Simulation summary

* gas-phase reaction SiH3F → SiH2F + H: a collision-limit estimate on ωB97M-V//PBE0-D3(BJ) (remark: not checked against measurements) log10 of the upper limit to the high-pressure-limit rate constant (s⁻¹) at 200 °C -26.4, log10 of the upper limit to the high-pressure-limit rate constant (s⁻¹) at 300 °C -18.8, log10 of the upper limit to the high-pressure-limit rate constant (s⁻¹) at 400 °C -13.4
* baddeleyite-type hafnium oxide, Hf-site Ni (Ni_Hf), charge -1, spin 1/2, about C1 symmetry, nucleus: O with 1 Ni at 2.02 Å and 3 Hf at 2.16 to 2.26 Å, 2.02 Å from the atom with the most spin: r2SCAN on HSE06 geometries (remark: the ground state is unsure) ¹⁷O quadrupolar coupling constant C_Q -3.93 MHz, local spin population from Voronoi analysis -0.033 electrons
* gas-phase dissociative electron attachment e⁻ + Si(NEtMe)(OMe)3 → Si(NEtMe)(OMe)2 + OCH3⁻: ωB97M-V//ωB97X-D3(BJ) (remark: not checked against measurements) minimum energy thermochemically required for the reaction at 0 K 3.83 eV
* aqueous conversion of [Ta(NH2O)(OH)4(H2O)] (distorted pentagonal bipyramidal, singlet, ligand bound by 1 O on N and 1 amine N) to [Ta(NH2OH)(OH)5] (octahedral, singlet, ligand bound by 1 O on N, protonated at amine N), balanced by liquid water; ligand, in any protonation state: hydroxylamine: PBE0-D3(BJ)/SMD//B3LYP-D4 with no outer waters (remark: not checked against measurements) standard ΔG at 25 °C 11.6 kJ/mol
* amorphous Al2O3 surface bearing 7.2 OH groups per nm², Mo(CO)6 adsorbed on a full inhibitor layer of isopropanol (bound by iPrOH + OH* → C3H7O* + H2O; 3.6 per nm²), 1.11 nm² cell, gas at 10 Pa: transition-state theory on HSE06-D3(BJ)//r2SCAN+rVV10 (remark: not checked against measurements; one patch of a glass that a learned potential made; the slab has a lower form; with estimated vibrations) log₁₀ of the equilibrium fractional surface coverage of the undissociated molecule at 250 °C, reactions excluded -8.7
* silicon (100) surface in the 2×1 reconstruction with one chlorine atom at each end of every dimer, etch step (*Si)2(*SiCl)CCl + HCl(g) → (*Si)(*SiCl)CHCl + *SiCl (HCl breaking the C-Si back bond; C in place of the reacting Si atom), 1.18 nm² cell: r2SCAN+rVV10 ZPE correction to the activation energy from the adsorbed state -0.06 eV, zero-point correction to the barrier measured from the separated reactants -0.05 eV, zero-point energy correction to the adsorption energy prior to reaction 0.02 eV, zero-point energy correction to the reaction energy relative to the separated reactants 0.17 eV
* gaseous RuCpCl, name: chloro(cyclopentadienyl)ruthenium: ωB97M-V without VV10//ωB97X-D3(BJ) molecular dipole moment 4.46 D
* interstitial C near the interface of SiO2 with the polar 4H-SiC faces, (0001) and (000-1), 1.0 Å into the amorphous SiO2 from interface 1, the Si face, (0001), of 4H-SiC against SiO2, bonded to 1 H + 1 O + 1 Si at charge +2, bonded to 1 O + 3 Si at charge -2, Fermi level at the VBM of 4H-SiC, against graphite: r²SCAN (remark: one site in one model; the defect moves or rebonds away from this site; not checked against measurements) formation energy of the defect with charge q = +2 3.39 eV, formation energy of the defect with charge q = +1 3.51 eV, formation energy of the defect with charge q = 0 3.04 eV
* amorphous gallium zinc oxide (1:1 Ga:Zn) with one O replaced by Cl, at an O site originally bonded to Ga at 1.79 Å, Zn at 1.90 Å, Zn at 1.95 Å: HISS (remark: a learned potential made the glass; not checked against measurements; one site in one model) energy of the oxygen vacancy filling reaction with half a molecule of Cl2 (defect charge 0 unfilled and +1 filled, Fermi level at the conduction band minimum, negative if favoured) -1.23 eV, energy of the oxygen vacancy filling reaction with half a molecule of Cl2 (defect charge +2 unfilled and +1 filled, Fermi level at the conduction band minimum, negative if favoured) -3.71 eV
* gas-phase reaction Al(CH3CH(CH3)O)(CH3)2 + cyclo[CH2SiH2CH2SiH2] → Al(CH2SiH2CH2SiH2OCH(CH3)2)(CH3)2, second reactant: a molecular model of a carbosilane ring of two Si; surface modeled: a low-k organosilicate: PW6B95-D3(BJ)//ωB97X-D3(BJ) (remark: not checked against measurements; another of the model's groups binds in the highest saddle, which may lie too low) ΔH‡ (298 K, singlet path, vs. separated reactants) -13.5 kJ/mol
* SiC (silicon carbide) (P6_3mc), 4H polytype, in shear on (11-22) along [-1-123], other stresses relaxed: r²SCAN relative volume change at 1.4% shear strain 0.0 %, relative volume change at 3.5% shear strain 0.0 %, relative volume change at 7% shear strain 0.0 %, relative volume change at 10.5% shear strain 0.0 %, relative volume change at 14% shear strain -0.1 %, relative volume change at 17.5% shear strain -0.3 %
* S at the Σ3 (112)[1-10] symmetric tilt grain boundary in fcc Ir, substituting for Ir, 2.76 solute atoms per nm²: PBEsol + Landauer transport (remark: the same calculation in r2SCAN missed its lab check on pure metals' clean boundaries; may not be converged) solute contribution to the specific grain boundary resistance 0.114 fΩ m², RA 0.676 fΩ m², mean electron reflection probability 57.6 %, specific Landauer conductance (per unit area) 0.8515 ×10¹⁵ S/m²
* Ta2N (ditantalum nitride) (P-31m), vacancy-assisted Ru migration, on Ta's site, paired with a vacancy of Ta: RPBE on r2SCAN geometries (remark: the same calculation in r2SCAN missed its lab check) activation energy for diffusion with a frozen-in vacancy concentration 2.69 eV
* cubic gallium antimonide, Sb-site C (C_Sb): HSE C–Ga nearest-neighbour bond length for charge -1 2.09 Å, carbon displacement from the lattice site in the -1 charge state 0.01 Å
* TiO2 in the rutile structure with Al on 1 of the Ti sites and H on 1 of the interstitial sites in 16 formula units, lowest arrangement found, stress-free, space group P1, the ideal rutile cell's axes a ≤ b: GGA-PBEsol (remark: the same calculation in PBEsol on the r2SCAN+rVV10 structure missed its lab check; the rutile cell can't hold a distortion that may lower it) ε_∞,aa 6.71, ion-clamped dielectric constant along b 6.80, high-frequency relative permittivity parallel to the c axis 8.11
* Ru(CH2CHCHCH2)(CO)3* + O* → Ru(CH2CHCHCH2)(CO)2* + CO2* step on the (0001) surface of Ru: rev-vdW-DF2 (remark: this method missed its lab check; the saddle is only one stage's, and another may be higher; DFT didn't follow the whole path) E_a relative to separately adsorbed reactants 2.25 eV
* dissociation of SiClOC(CH3)(CHC(CH3)(O))* into SiOC(CH3)(CHC(CH3)(O))* and Cl* on Si-terminated PtSi(011) (lattice parameters b < a < c): rev-vdW-DF2 (remark: not checked against measurements) reaction energy for separately adsorbed reactants and products 0.00 eV
* elementary step SiH2N(C(CH3)(NCH3))(CH3)* → SiHN(C(CH3)(NCH3))(CH3)* + H* on CoSi(100) with mixed Co/Si termination: rev-vdW-DF2 (remark: this method missed its lab check; the top lies below the separated reactants or products) forward activation barrier from the adsorbed reactant 0.23 eV
* 4H polytype of SiC (P6₃mc) with indium substituted for 2.78% of its carbon atoms (1.3×10²¹ dopants per cm³), periodic array of neutral dopants, site beside 4 Si (hexagonal), at the undoped r2SCAN lattice, site symmetry 3m, no spin-orbit coupling: HSE06 on r2SCAN geometries (remark: not checked against measurements; another form is close in energy, and other methods may prefer it) calculated mean energy of the minority-spin In p level in the gap (above the valence band edge) 1.43 eV, calculated bottom of the minority-spin In p level in the gap (above the valence band edge) 1.29 eV, calculated top of the minority-spin In p level in the gap (above the valence band edge) 1.50 eV, filling of the minority-spin In p level in the gap 100 %, share on In of the minority-spin In p level in the gap 33 %
* amorphous SiO2 surface bearing 4.1 OH groups per nm², reaction O-[C8H11O2Si]* + Ru(EtCp)2 → O-Ru(EtCp)* + [C8H11O2Si]EtCp (Ru(EtCp)2 = bis(ethylcyclopentadienyl)ruthenium) at a full inhibitor layer of trimethoxy(phenyl)silane (bound by SiPh(OMe)3 + H* → SiC8H11O2* + CH4O; 2.1 per nm²), less one molecule per cell,, 1.45 nm² cell, gas at 10 Pa: transition-state theory on r2SCAN+rVV10 (remark: not checked against measurements; a higher saddle may lie on the way; from a constrained structure, not a true saddle; one patch of a glass that a learned potential made; the reference layer relaxed to a lower form; the slab has a lower form; with estimated vibrations) log10 of the first-order pre-exponential factor for reaction of the adsorbed species in s⁻¹ at 250 °C 12.9, log10 of the rate constant from the adsorbed state in s⁻¹ at 250 °C -31.8
* CoCp2 adsorbed on bare NiSi(010), in the setting Pnma, whose b is the shortest axis, coverage 0.89 per nm², intact: r2SCAN+rVV10 (remark: not checked against measurements; partly dissociated, with a bond stretched by over 18%; the thin slab distorts; the surface is metastable, as it has a lower form) binding energy to the surface (negative if bound) -1.74 eV
* amorphous multicomponent oxide with In, Ga and Zn cations in a mole ratio of 1:3:6, O atom (bonded to 4 Zn; 3.67 Å from the defect) at an O vacancy holding one H (charge +1; as H on metal; the missing O was bonded to 1 Ga and 3 Zn; nearest metals Zn at 1.8 Å, Zn at 1.9 Å, Zn at 2.3 Å, Ga at 2.8 Å and Zn at 3.3 Å): r²SCAN (remark: such values missed their lab check; a learned potential made the glass) C_Q(¹⁷O) 2.61 MHz, quadrupole asymmetry parameter η 0.60
* Hf-site vacancy in a-Hf41Si11N48, mean over sites: PBEsol on r2SCAN geometries (remark: not checked against measurements; a learned potential made the glass; sites were chosen for an easy hop of the host's atom) vacancy migration barrier via a neighboring Hf atom 1.77 eV
* the gas-phase reaction MoCpMe(CO)3 + SiH4 → MoCpH(CO)3 + SiH3Me: CCSD(T)//PBE0-D3(BJ) (remark: not checked against measurements; oxidative addition wasn't searched) one-step barrier height in enthalpy at 298 K with respect to the free reactants 203.2 kJ/mol
* wurtzite GaN with 12.5% Li and 25% Ti on the cation sublattice, stress-free, one quasi-random Ga30Ti12Li6N48 cell, single domain: DFT-LDA (remark: the same calculation in r2SCAN+rVV10 missed its lab check; functionals disagree widely) 33 component of the piezoelectric strain tensor d 10.6 pm/V, clamped-film piezoelectric coefficient d33,f along c 6.75 pm/V
* ZrTi2O (zirconium titanium oxide) (Cmmm), axes c < a < b: RPBE cell parameter a 4.721 Å, b lattice parameter 8.483 Å, lattice constant c 3.060 Å
* Cu-Al compound Cu2Al3 (P-3m1), Cu antisite on the Al site (Cu_Al), the 2d Al site: r2SCAN + defect scattering theory (remark: not checked against measurements) Tr(Δρ_0)/(3c) (c → 0) 4.44 μΩ cm per at.%, residual resistivity increase per at.% of defects along [100], dilute limit 4.01 μΩ cm per at.%, Δρ_0,c per at.% in the dilute limit 5.31 μΩ cm per at.%
* beta-silicon nitride, Si vacancy defect adjacent to an interstitial O atom (Vac_Si–O_i), in its lowest form at each charge: HSE (remark: the supercell may bias an open shell's anisotropy; not checked against measurements) biaxial strain coefficient of the formation energy ((001) plane, tensile strain positive) in charge state -3, Fermi energy at the valence-band maximum -138 meV/%, strain derivative of the defect formation energy for uniaxial stress along [100] (tensile strain positive), charge state -3, E_F at the VBM, minimum over defect orientations -78 meV/%, max ∂E_form/∂ε for [100] uniaxial stress, tension positive, maximum taken over orientations, charge state q = -3, ε_F = VBM 3 meV/%
* hydroxylated tetragonal SrTiO3(001), SrO-ended, with 3.3 OH that bridge two Sr and 3.3 lattice OH per nm², band of the O-H stretch of OH bonded to two Sr (4 modes per cell), 1.2 nm² cell: r2SCAN+rVV10 (remark: such values missed their lab check in r2SCAN+rVV10; the real surface's full reconstruction is left out) intensity-weighted mean harmonic frequency 3842 cm-1, Morse estimate of the anharmonic vibrational wave number 3654 cm-1, harmonic wavenumber after deuteration (H → D) 2797 cm-1
* gas-phase dissociative ionization e⁻ + SeH(OEt) → Se(OEt)⁺ + H + 2 e⁻: PBE0-D3(BJ)//ωB97X-D3(BJ) (remark: not checked against measurements) minimum energy thermochemically required for the reaction at 0 K 11.36 eV
* monoclinic gallium oxide, interstitial H atom adjacent to a native O interstitial (H_i–O_i), charge -1, atom: Ga with 5 O at 1.88 to 1.94 Å, 1.9 Å from the defect: r²SCAN net Bader charge on Ga in the ground state 1.96 e, change in Ga Bader charge relative to the perfect crystal 0.05 e
* gaseous TiCl(NH3), name: amminechlorotitanium: ωB97M-V//ωB97X-D3(BJ) (remark: a ground state's spin is unsure) E_el(doublet) − E_el(quartet) 0.01 eV